Computed values

Formula; Symmetry; System; Method; Remark; Result; experiment
Al2O3; C2/c; -; HSEsol; -; calculated band gap 6.43 eV; Al2O3 (phase not stated): band gap = 8.8 eV (direct)
BiYbBa₂O₆; R-3, #148; neutral Ba vacancy defect, 30-atom cell, from the pure elements; HSE; doubtful: it includes the strain energy of another functional's geometry; defect formation energy 10.94 eV; -
CuLaO₃; R-3c, #167; substitutional F on the O site, 1 in 24; r2SCAN+D3(BJ)-ATM; -; density of states within about 0.4 eV of the Fermi level 0.249 states/eV per atom; -
ordered CaCd₀.₇₅Hg₀.₂₅Ge; I-42m, #121; -; PET-OMat-S (machine-learned potential); -; bulk modulus 46 GPa; -
Ba4Ag3Cu; Pmm2; -; BEEF-vdW; -; density of states within about 0.4 eV of the Fermi level 0.776 states/eV per atom; -
GaNi₄Ta; C2/m, #12; (0 1 0) surface, 11.7 Å film; r²SCAN; -; "mean distance to the nearest neighbour 2.502 Å; distance between the film's outermost nuclei 10.29 Å; shortest distance between two atoms 2.466 Å"; -
ordered Cd₀.₅Zn₀.₅S₀.₂₅Se₀.₇₅; Amm2, #38; substitutional Al on the Cd site, 1 in 8; GGA-PBEsol; -; substitution energy 0.30 eV; -
ordered InP₀.₈₇₅As₀.₁₂₅; Pmmm, #47; -; OFR2; -; density of states within about 0.4 eV of the Fermi level 0.468 states/eV per atom; -
ordered GaP₀.₇₅As₀.₂₅; P222₁, #17; neutral P vacancy defect (site 1 of 3), 32-atom cell, from the pure elements; r²SCAN; -; defect formation energy 3.75 eV; -
HgPb₂O₂Cl₂; C2/m, #12; (1 1 0) surface, 11.0 Å film; DFT-LDA; doubtful: it includes the strain energy of another functional's geometry; surface energy 0.59 J/m²; -
ordered ZnS₀.₅Se₀.₅; P1, #1; neutral Se-on-S antisite (site 2 of 3), 36-atom cell, from the pure elements; r²SCAN; -; defect formation energy 0.27 eV; -
Al₂Au₅; P-1, #2; substitutional Sn on the Al site, 1 in 8; rMS-RPBEl; doubtful: it includes the strain energy of another functional's geometry; substitution energy 0.82 eV; -
vacancy-ordered double perovskite rubidium hafnium chloride; -; (1 1 1) surface, 17.5 Å film; r²SCAN; -; calculated smallest direct gap 4.630 eV; -
Pt₂ScY; Fm-3m, #225; -; PET-OMat-S (machine-learned potential); -; volume 19.8 Å³ per atom; -
ordered LaZn₂In₀.₅Ga₁.₅; P-4m2, #115; -; HSEsol; -; density of states within about 0.4 eV of the Fermi level 0.234 states/eV per atom; -
Pt2NiCu3; C2/m; (100) surface, 3.9 Å film; r²SCAN; -; surface energy 2.16 J/m²; -
GeS; Amm2; Sn substituting for Ge (4-fold site), 1 in 12; DFT-LDA; -; density of states within about 0.4 eV of the Fermi level 0.086 states/eV per atom; -
AlFeCrW; F-43m, #216; substitutional Ge on the Al site, 1 in 8; GGA-PBEsol; -; substitution energy 0.33 eV; -
GaMn₃Hf₂; R-3m, #166; substitutional Sc on the Hf site, 1 in 8; GGA-PBEsol; -; density of states within about 0.4 eV of the Fermi level 1.068 states/eV per atom; -
Y7Pd2S2; Imm2; (010) surface, 7.4 Å film; r²SCAN; -; surface energy 1.44 J/m²; -
ordered Rb₀.₅Na₀.₅PbSb₀.₇₅As₀.₂₅; Cm, #8; -; PET-MAD-S 1.6 (machine-learned potential); -; energy of formation -0.41 eV per atom; -
AlCuNiNb; F-43m, #216; neutral Nb vacancy defect, 32-atom cell, from the pure elements; r²SCAN; -; defect formation energy -0.99 eV; -
InAu₁₂Mg₃; P4/mmm, #123; substitutional Cd on the Au site (site 4 of 5), 1 in 24; r²SCAN; -; substitution energy 0.11 eV; -
NiHfAs2; P4/nmm; (100) surface, 9.5 Å film; DFT-LDA; -; work function 4.67 eV; -